First-principles data

Compound; Symmetry; System; Functional; Result
tetragonal Ni4P2Ti (001) surface; P42/mnm, tetragonal; thickness t = 5.3 Å; SOGGA; density of states within about 0.2 eV of the Fermi level 1.041 states/eV per atom
TiFeCo4; F-43m; -; PBEsol+DMFT; "largest lasting moment of a d shell in the paramagnet 2.485 μB; largest instantaneous moment of a d shell 2.722 μB"
orthorhombic Ge2Ti3Zr; Fmm2, orthorhombic; -; MACE-MPA-0 (machine-learned potential); energy of formation -0.56 eV per atom
monoclinic GeLa2O9Zr2; C2/m, monoclinic; neutral Ge-on-Zr antisite defect (Ge_Zr) (site 1 of 2), relative to the pure elements, supercell of 28 atoms; MACE-MPA-0 (machine-learned potential); defect formation energy 4.84 eV